1. water attack on cluster-modeled SiO₂ (SiF₃-OSi(OH)₃) with Si-O bond rupture in aqueous solution, extra explicit H2O: 6, medium: pure water, mechanism: associative: LC-ωPBE-D3(BJ)/SMD//B3LYP-D4 (remark: this method missed its lab check; the vibrations don't confirm a saddle) Gibbs free energy of the fourth transition state (Si-O bond cleavage) relative to the separated reactants at 25 °C 18.6 kJ mol⁻¹
2. P-4m2 phase of GaAlAs₂ in which beryllium substitutes for 12.5% of the aluminum atoms (1.4×10²¹ dopants per cm³), neutral dopants arranged periodically in an ordered alloy, fixed undoped r2SCAN cell, without spin-orbit interaction: TASK on r2SCAN geometries (remark: not checked against measurements) host-core-aligned shift of the valence band maximum (VBM) with doping 0.150 eV, spectral weight retained by the valence band edge 99 %, projection of the VBM state onto Be 1.2 %, shift of the conduction band minimum on doping, referenced to the host atomic cores 0.085 eV, retained spectral weight at the conduction band minimum (CBM) 100 %, percentage contribution of beryllium to the conduction band minimum (CBM) 0.6 %
3. hydroxylated α-cristobalite SiO₂(101) (single silanols, 4.9 OH/nm²), reaction O-TaCl2(OH)2* + H2O → O-TaCl(OH)3* + HCl (co-reactant's ligand exchange; following O-H* + TaCl5 → O-TaCl4* + HCl and then O-TaCl4* + H2O → O-TaCl3(OH)* + HCl and then O-TaCl3(OH)* + H2O → O-TaCl2(OH)2* + HCl; the grafted Ta is bonded to one O and one OH of the surface), cell area 1.63 nm²: transition-state theory on r2SCAN+rVV10 (remark: this method missed its lab check on barriers; the products lie above the transition state; the saddle may be that of another motion) log10(r/s⁻¹) per free site from the gas at 1 Torr and 100 °C 1.9, log10(r/s⁻¹) per free site from the gas at 1 Torr and 200 °C 2.0, log10(r/s⁻¹) per free site from the gas at 1 Torr and 300 °C 2.0, log10(r/s⁻¹) per free site from the gas at 1 Torr and 400 °C 2.0, decadic logarithm of the unimolecular rate constant (s⁻¹) for reaction of the adsorbed complex at 100 °C 2.2, decadic logarithm of the unimolecular rate constant (s⁻¹) for reaction of the adsorbed complex at 200 °C 4.5
4. surface reaction HfF₄* + SiH₃* → HfF₃* + SiH₃F* on the Si-terminated HfSi(210) surface (axes b < c < a): harmonic transition-state theory on optB88-vdW//rev-vdW-DF2 (remark: the same calculation in rev-vdW-DF2 missed its lab check on barriers) log10(k_f/s⁻¹) at 200 °C, per site at unit coverages 2.4, log10(k_f/s⁻¹) at 300 °C, per site at unit coverages 4.3, log10(k_f/s⁻¹) at 400 °C, per site at unit coverages 5.6, lg(k_rev/s⁻¹) at 300 °C, site-normalised, unit coverages 10.1
5. Cp adsorbed on Pt(111): rev-vdW-DF2 total net Bader charge summed over the adsorbate atoms 0.13 e, work-function difference between the surface with and without the adsorbate, one adsorbate per 1.29 nm² -0.98 eV, upper end of the adsorbate's harmonic vibrational spectrum 3100 cm⁻¹
6. single Na atom adsorbed on 4H-SiC(0001) whose top-layer Si atoms each carry one H: r2SCAN+rVV10 (remark: may depend on the cell and k-mesh) minimum adatom–H distance in the ground-state adsorption geometry 2.32 Å, height above the topmost atom of the clean surface at the most stable adsorption site 1.48 Å, Bader partial charge at the energetically preferred site 0.58 e, abs(m_s) of the adatom from Hirshfeld partitioning, lowest-energy adsorption site 0.35 Bohr magnetons
7. inward hopping of P at the Si termination of CoSi₂(111), from the most stable adsorbed state of P to its most stable absorbed state at depth ≤ 2.58 Å, at 2.0 atoms/nm²: BEEF-vdW + harmonic transition-state theory on rescaled rev-vdW-DF2 geometries and vibrations (remark: not checked against measurements; the thin clean slab is slightly more stable with its upper planes slid; the saddle leads to a state with a displaced host atom) log10 of the rate coefficient in 1/s at 200 °C -21.1, log10 of the rate coefficient in 1/s at 300 °C -15.3, log10 of the rate coefficient in 1/s at 400 °C -11.2
8. Ge dangling bond backed by Ge_2O, with added NH₂, in the interface region of Al₂O₃ on a Ge(001) substrate, depth 0.8 Å in the Ge, upper (001) face against Al₂O₃, interface 1: HSE06 (remark: one site in one model; the passivant also bonds to other atoms) M_tot (spin) for charge state 0 0.00 Bohr magnetons
9. SiCl₄ adsorbed on (112)-oriented, Si-terminated tetragonal WSi₂ after predeposition of 14.5 Si atoms per nm², supercell area of 1.24 nm²: r2SCAN+rVV10//rev-vdW-DF2 (remark: the same calculation in rev-vdW-DF2 missed its lab check on clean surfaces; an adsorbed state may be short-lived; the search may have missed a lower arrangement of the layer) adsorption energy E_ads (negative = bound) -0.43 eV, coverage-induced change in adsorption energy from the clean surface (positive if weaker) -0.01 eV
10. cubic GaAl₃P₄ (P4̄3m), Co substituting for Al (CoAl), ordered alloy: r2SCAN (remark: this charge state isn't settled) Q_Bader(Co), q = 0 0.54 e
11. monoclinic ZrO₂ (P2₁/c), Si substituting for Zr adjacent to C substituting for O (SiZr–CO), charge +3, spin 1/2, on the O site with 3 Zr at a mean 2.09 Å, about C1 symmetry, nucleus: Zr with 6 O at 2.02 to 2.26 Å and 1 C at 2.73 Å, 2.73 Å from the atom with the most spin: r2SCAN on HSE06 geometries (remark: the isotropic part is numerically unsure by about 3 MHz; the isotropic part lacks core polarization; in a test radical the isotropic part was over 25% off the all-electron value) a_iso(⁹¹Zr) 14.3 MHz
12. elementary step AlBrI₂* → AlI₂* + Br* on D0₂₃-type ZrAl₃(110) with Al termination: r2SCAN+rVV10//rev-vdW-DF2 (remark: the same calculation in rev-vdW-DF2 missed its lab check) transition-state energy relative to the adsorbed reactant 0.04 eV, transition-state energy referenced to the vapour-phase reactant -2.62 eV
13. bare a-Al₂O₃, C atom (bonded to H and 2 C; one of 5 alike) of intact adsorbed aniline, coverage 0.90 × 10¹⁴ cm⁻²: HSE06 ΔSCF on r2SCAN+rVV10 geometries (remark: one small patch, and a learned potential made the glass) C 1s BE (vs. E_vac of the adsorbate-free surface, one-point calibration to experiment) 290.92 eV
14. the reaction SiH3CH3* → SiH2CH3* + H* on Co/Si-terminated CoSi(100) precovered with 3.4 CH2CHCH2 per nm², 1.17 nm² cell: RPBE//rev-vdW-DF2 (remark: the layer rearranges into a higher form than its reference, and a lower one may exist; the barrier may be too high, as the path starts above the reactants' lowest state; the reactant is unbound in this method, so this means little) transition-state energy relative to the adsorbed reactant 0.24 eV
15. adsorbate-free Ge(100) with buckled Ge-Ge dimers in a p(2×2) arrangement, Cl atom (in Cl5Si2; bonded to Si; Cl-Si 2.08 Å) of reacted Si2Cl6 (split into Cl5Si2 (on Ge) and Cl (on Ge)), coverage 0.78 × 10¹⁴ cm⁻²: r2SCAN on r2SCAN+rVV10 geometries (remark: other products may be lower) ground-state partial charge on Cl from Bader analysis -0.73 e, Q_Bader of Cl (final state, incl. core-hole charge) -0.03 e, number of electrons gained by the adsorbate on core-hole formation from Bader analysis, which overestimates the charge transfer 0.21
16. amorphous InZnO_x (In/Zn = 1/3), O atom (bonded to 1 In and 3 Zn; 2.79 Å from the defect) at an O vacancy holding one H (charge -1; as H on metal; the missing O was bonded to 2 In and 1 Zn; nearest metals Zn at 1.9 Å, In at 2.1 Å, In at 2.2 Å, Zn at 2.6 Å and Zn at 2.9 Å): LAK on r2SCAN geometries (remark: such values missed their lab check; a learned potential made the glass; it may ionize in a larger cell; metals trap two of the electrons, and in HSE06 such forms are almost never as stable as charge +1) nuclear quadrupole coupling constant C_Q of ¹⁷O 2.82 MHz
17. gaseous Si(GeH3)(OMe)3, name: (germyl)trimethoxysilane: binary-encounter-Bethe (BEB) theory on G0W0 levels//ωB97X-D3(BJ) (remark: not checked against measurements) total ionisation cross section σ_ion for 10 eV electrons 0.00544 Å², total ionisation cross section σ_ion for 12 eV electrons 0.429 Å², total ionisation cross section σ_ion for 15 eV electrons 2.64 Å², total ionisation cross section σ_ion for 20 eV electrons 7.29 Å², total ionisation cross section σ_ion for 30 eV electrons 14.3 Å², total ionisation cross section σ_ion for 50 eV electrons 20.2 Å²
18. perovskite KTaO3, (110) film at 0% biaxial strain, space group Pm-3m, pseudocubic axes a ≤ b, single domain at 0 K and fixed strain: LDA (remark: the same calculation in r2SCAN+rVV10 missed its lab check; the soft mode is very sensitive to the pseudopotentials) lowest principal static dielectric constant 157, intermediate principal component of the diagonalized static dielectric tensor 158, largest principal component of the total (electronic + ionic) static dielectric tensor 161
19. gas-phase dissociative electron attachment e⁻ + MoCp(NO) → Mo(NO) + Cp⁻: CCSD(T)//ωB97X-D3(BJ) (remark: not checked against measurements; some of this molecule's thresholds have a large triples correction; a ground state's spin is unsure) thermochemical onset at 0 K 2.00 eV
20. m-HfO₂(1̄11) chlorinated to 9.2 Cl per nm², ligand transfer Cl* + Hacac → acac* + HCl, which hands acac to a top Hf atom (originally bonded to 4 O and 3 Cl), 1.31 nm² supercell: r2SCAN+rVV10 (remark: a far lower form of the product probably exists; includes the strain of a crowded layer) change in zero-point energy from the separated reactants to the separated products -0.10 eV
21. wurtzite GaN (P6₃mc), P substituting for N adjacent to Fe substituting for Ga (PN–FeGa), charge -1, spin 2, about Cs symmetry, nucleus: Ga with 3 N at 1.95 Å and 1 P at 2.20 Å, 3.75 Å from the atom with the most spin: r2SCAN on HSE06 geometries (remark: the isotropic part lacks core polarization; in a test radical the isotropic part was over 25% off the all-electron value) ⁶⁹Ga isotropic hyperfine coupling -15.0 MHz, Ga-69 dipolar hyperfine constant A_dip (A∥ = A_iso + 2A_dip) 0.29 MHz
22. amorphous AlOF, ligand transfer F* + SiCl3(CH3) → Cl* + SiFCl2(CH3), which hands Cl to a top Al atom (originally bonded to 4 F and 2 O), 1.39 nm² supercell: transition-state theory on rev-vdW-DF2//r2SCAN+rVV10 (remark: r2SCAN+rVV10 missed its lab check on barriers; one site of one small amorphous model; the barrier may be largely the molecule's release from another site; the starting site has a lower form) log10(rate/s⁻¹) per free site, from the gas at 1 Torr and 150 °C -6.9, log10(rate/s⁻¹) per free site, from the gas at 1 Torr and 250 °C -5.5, log10(rate/s⁻¹) per free site, from the gas at 1 Torr and 350 °C -4.6, common logarithm of the elementary-step rate constant in s⁻¹ at 150 °C, referenced to the adsorbed state -0.8, common logarithm of the elementary-step rate constant in s⁻¹ at 250 °C, referenced to the adsorbed state 1.7, common logarithm of the elementary-step rate constant in s⁻¹ at 350 °C, referenced to the adsorbed state 3.4
23. CuAu-I ordered InGaAs2 (P-4m2), Ta on Ga's site, net spin 0 μB at charge +2 and 1 μB at charge +1: DD-r2SCAN generalised configuration coordinate offset ΔQ between the +2 and +1 charge states 1.48 amu^½ Å, largest atomic displacement between the +2 and +1 charge states 0.05 Å
24. amorphous Ta₂O₅ with 4.7 OH groups/nm², surface O atom (bonded to 2 H and Ta; donating an H bond to Br; 2.0 Å below the adsorbate-free surface's top heavy atom) beside reacted HBr (split into Br (on Ta) and H (on O)), coverage 0.79 × 10¹⁴ cm⁻²: r2SCAN+rVV10 (remark: one small patch, and a learned potential made the glass; the surface is metastable, as it has a lower form; other products may be lower) shortest O–H bond 0.97 Å, maximum O–H bond length 0.99 Å, O–Ta bond length 2.32 Å, H···Br distance of the donated hydrogen bond 2.31 Å